Ti8OsCu2Te [C2/m], element: Cu; r²SCAN+rVV10, harmonic; single-axis r.m.s. atomic displacement √⟨u²⟩ of Cu at T = 298 K (r2SCAN meta-GGA): 0.108 Å